Computed values

1. (10-10)-oriented hcp Y surface (space group P63/mmc), 6.2-Å-thick slab: CHGNet 0.3.0 (machine-learned potential) (remark: doubtful) specific surface energy 0.60 J/m^2
2. Ni-Cd-Sn compound Ni3Cd2Sn2 (space group C2/m), (001) facet, 9.8-Å-thick slab: r2SCAN meta-GGA (remark: doubtful: it includes the strain energy of another functional's geometry) specific surface energy 0.97 J/m^2